First-principles data

Within DFT-r2SCAN, cubic Zr3NbO (space group Pm-3m) is found to have a volume per atom of 18 Å³ per atom.

ScZr2Bi (space group Cmcm) was studied in DFT-r2SCAN, where its G equals 37 GPa and its modulus of elasticity equals 97 GPa.